Computed values

| compound | space group | case | method | result |
|---|---|---|---|---|
| antiperovskite Ba3SnO | Pm-3m, no. 221 | - | PBEsol | bulk modulus 41 GPa |
| Pb6S2SeTe3 | C2/m | - | PBEsol | lowest optical phonon at the zone centre (negative if imaginary) 35.43 cm⁻¹; mean lattice thermal conductivity at 300 K 1.212 W/(m K); mean lattice thermal conductivity at 300 K with a single isotope of each element 1.213 W/(m K) |
| Fe8Co2GaSn | I4/mmm, no. 139 | - | PBEsol | density of states within about 0.4 eV of the Fermi level 1.011 states/eV per atom; spin polarisation near the Fermi level -7.48 %; largest spin moment on one atom 2.590 μB |
| Ca3NSb | Pm-3m | at 1.5 GPa | HSE06@PBE | theoretical band gap 1.3 eV |